According to GLLB-SC, SnPtS2Se2 (space group Pm, No. 6) has a me* of 0.73 m0.